DFT results

LiMgNiZn3(0001) slab in P3m1, no. 156 | RPBE | RPBE ΔE_ads(*H): -0.24 eV
Ag2In2STe3 in C2, no. 5 | r2SCAN | clamped-ion permittivity ε∞ computed with the r2SCAN functional: 9.02
ScCoAl in Pnma | PBEsol | volume: 15 A^3/atom
Ca11Ge17O48Pd2 in P1, no. 1 | HSE06 | magnetic moment: 0.0 Bohr magnetons per atom
Sc2Fe2RuAl in C2/m | r2SCAN | volume: 16 A^3/atom
CsSe18Zr16 in Pmm2, no. 25 | r2SCAN | density ρ: 6.44 g/cc | E_compound − E_competing phases: 22 meV atom⁻¹ | crystal binding energy relative to isolated atoms: 5.47 eV atom⁻¹ | N(EF): 0.16 per eV per atom
CNb2Sn3 in P-3m1, no. 164 | r2SCAN+rVV10 | magnetic moment: 0.0 Bohr magnetons per atom
indium nitride in Pnnm, no. 58 | r2SCAN | ΔHf: -0.1 eV atom⁻¹ [measured: InN (P63mc): formation enthalpy -4.2 kcal/mol (298 K)]
La4N4OY(10-17) slab in R-3m, no. 166 | r2SCAN+rVV10 | work function: 2.0 eV
W2OsN in P-6m2 | r2SCAN | ΔHf: -0.3 eV atom⁻¹
In9Se8 in P-6m2, no. 187 | r2SCAN+rVV10 | magnetic moment: 0.0 Bohr magnetons per atom
Ca2CdO4Sr in I4/mmm, no. 139 | HSE06 | theoretical energy band gap: 3.4 eV